Simulation summary

Within WC, FeCoNi2 (I4/mmm) (+2.4% biaxial strain in the (001) plane) is found to have a density of electronic states g(E) within roughly 0.2 eV on either side of the Fermi level of 0.778 states/eV per atom, an average band velocity magnitude at E_F of 3.046 10⁵ m/s, a spin polarisation in the vicinity of the Fermi level of -60.37 % and a maximum spin magnetic moment on a single atom of 2.822 μB.
Sr2CaIrS6 (strontium calcium iridium sulfide) (#14) was studied in PET-OMat-S (machine-learned potential), where its ΔE_f equals -1.2 eV per atom.
IrSn2 intermetallic (#225) (+1.6% biaxial strain in the (001) plane, other dimensions held) was studied in DFT-LDA, where its density of electronic states g(E) within roughly 0.2 eV on either side of the Fermi level equals 0.481 states/eV per atom and its average band velocity magnitude at E_F equals 6.993 10⁵ m/s.
Within PET-OMAD-S (machine-learned potential), AlKSSe (#1) is found to have an atomic volume of 28 Å³ per atom.
Sr2ZnH6 (I4/mmm) was studied in DFT (PBEsol), where its ΔE_f equals -0.4 eV per atom.
Within HLE17, cubic double perovskite CrO6Sr2Ta (spins alternating (111) planes) is found to have a magnetization M of 0.0 μ_B/atom.
Within DFT (PBEsol), ordered Sn0.75Ge0.25Se (#160) is found to have an atomic volume of 26 Å³ per atom.
Within DFT (PBEsol), ordered In0.25Ga0.75N (#160) (+1.5% shear strain between [0001] and [1-100]) is found to have an electron effective mass of 0.09 m₀.
Within r2SCAN meta-GGA, InGa3Al2N6 (R3) (-2% biaxial strain in the (11-20) plane) is found to have a lattice parameter a of 5.515 Å, a unit cell dimension c of 15.29 Å, a ρ of 5.622 g cm⁻³, an average nearest-neighbour interatomic distance of 1.911 Å, a shortest center-to-vertex distance in the In coordination polyhedron of 2.104 Å and a largest In–ligand distance in the first coordination shell of 2.123 Å.
Within PET-OMat-S (machine-learned potential), Cr3Co13 intermetallic (#38) (remark: without LO-TO splitting) is found to have a maximum zone-center phonon frequency (no LO-TO splitting) of 269 cm^-1.
Within HSE12, GeNSc3 (#221) (at 12 GPa) is found to have an atomic volume of 15 Å³ per atom.
Within PBEsol+SOC, Ba2CoO6P (#225) is found to have a magnetization M of 0.4 μ_B/atom.
Within evGW0@r2SCAN, CuAu-type copper indium sulfide (+1.6% biaxial strain in the (001) plane) is found to have an onset of the high-absorption region (α ≥ 10/μm) of 1.995 eV, a spectral reflectance at 589 nm of 25.99 %, a refractive index n (λ = 589 nm) of 2.947, an extinction coefficient k at 589 nm of 0.590, a refractive index n (λ = 193 nm) of 2.295 and an extinction coefficient k at 193 nm of 1.905. Measurements on unstrained CuInS2 (chalcopyrite, I-42d) find a refractive index of 2.6.
NiPt (Pmma) (at 9 GPa) was studied in r2SCAN meta-GGA, where its atomic volume equals 13 Å³ per atom.
Within AM05, Pt2Ti3Si4 (platinum titanium silicide) (#156) (remark: doubtful: it includes the strain energy of another functional's geometry) is found to have a ΔE_f of -0.5 eV per atom.
Within r2SCAN+D3(BJ), Cl4S2Sc4SeTe (#8) is found to have an atomic volume of 25 Å³ per atom.
Within MACE-MPA-0 (machine-learned potential), Ti3MoN4 (titanium molybdenum nitride) (#166) (+1% biaxial strain in the (0001) plane) is found to have an E_strain of 2.043 meV per atom and a direction-averaged in-plane stress σ_ip (positive for tension) of 3.338 GPa.
Li10Zn4O9 (lithium zinc oxide) (#137) (+1.5% biaxial strain in the (001) plane) was studied in r2SCAN+D3(BJ)-ATM, where its atomic volume equals 9 Å³ per atom.
Within TM, Pt3O8 (R-3) is found to have a density of electronic states g(E) within roughly 0.4 eV on either side of the Fermi level of 0.636 states/eV per atom.
AgGa3As2Te2 (P-4m2) was studied in HSE06 hybrid DFT, where its calculated electronic band gap equals 0.7 eV.
Ge3Si3N8 (R3) (+0.75% biaxial strain in the (0001) plane) was studied in evGW0@r2SCAN, where its calculated electronic band gap equals 4.9 eV.
Within rev-vdW-DF2, ordered MoS0.5Se1.5 (#6) is found to have a ΔE_f of -0.7 eV per atom.
Within HSE06 hybrid DFT, PdCuIn2 (P-6m2) is found to have a density of electronic states g(E) within roughly 0.2 eV on either side of the Fermi level of 0.349 states/eV per atom.
Within rVV10, C4H9NO4S (Pc) is found to have a calculated minimum vertical band gap of 3.992 eV.